DFT results

* Sn4SO2Se3Te2 (Pm, #6): DFT-PBEsol (remark: doubtful: it includes the strain energy of another functional's geometry) energy of formation -0.4 eV per atom
* CsKNa10As4 (C2/m): PBEsol+D3(BJ) (remark: doubtful: it includes the strain energy of another functional's geometry) energy of formation -0.4 eV per atom
* Rh2Al5 intermetallic (P6_3/mmc, #194): SevenNet-l3i5 (machine-learned potential) energy of formation -0.8 eV per atom
* Ga3SiCPN2 (Pm, #6): RPA@r2SCAN energy of formation -0.3 eV per atom
* Mg4Pd5Au intermetallic (P4/mmm, #123): mBEEF (remark: doubtful: it includes the strain energy of another functional's geometry) energy of formation -0.7 eV per atom
* RbICl (Cmcm, #63): PBEsol+D3(BJ) (remark: doubtful: it includes the strain energy of another functional's geometry) energy of formation -1.4 eV per atom
* YInSe3 (R3c): DFT-r2SCAN (remark: doubtful: it includes the strain energy of another functional's geometry) energy of formation -1.4 eV per atom
* Zr2Ir intermetallic (I4/mcm, #140): DFT (LDA) (remark: doubtful: it includes the strain energy of another functional's geometry) energy of formation -0.7 eV per atom